With r²SCAN's bands fitted to HSE06's (with spin-orbit coupling), we obtain for rhombohedral CdBi2Te4 (space group R-3m, rhombohedral) (temperature: 600, bands: hse06, doping: 19) a HSE06+SOC band gap of the bands used (negative for band overlap) of 0.15 eV.
Calculations on monoclinic PaSr2P3 (space group C2/c, monoclinic) with r²SCAN+rVV10 yield a formation energy from the elements of -1.41 eV atom⁻¹.
Calculations on RuBO3 (space group R-3c) with r2SCAN yield a maximum local magnetic moment of 0.59 Bohr magnetons, a μ0M of 0.00 T and a min(E_non-FM) − EFM of -11 meV per magnetic atom.
Calculations on hexagonal sodium hexafluorohafnate(IV) (Na2HfF6) (space group P-62m, hexagonal) with r2SCAN yield a total magnetic moment per atom of 0.00 μ_B/atom.
Calculations on CdI2-type germanium(II) iodide (space group P-3m1, trigonal) with r²SCAN+rVV10 yield a total magnetic moment per atom of 0.00 μ_B/atom.
With r2SCAN, we obtain for orthorhombic W4Ta5B2 (space group Cmmm, orthorhombic) a density of 17.05 g/cm3, a decomposition energy (negative if stable) of 26 meV/atom, a cohesion energy of 8.02 eV atom⁻¹ and a total density of states (TDOS) at EF of 0.43 per eV per atom.
With r²SCAN+rVV10, we obtain for Ag9Si2O8(NO3) (space group P1) a mean atomic volume of 13.5 Å³ per atom.
Calculations on Ge3TeSe2 (space group P3m1) with r²SCAN+rVV10 yield a density of 5.75 g/cm3, a decomposition energy (negative if stable) of 55 meV/atom and a cohesion energy of 3.48 eV atom⁻¹.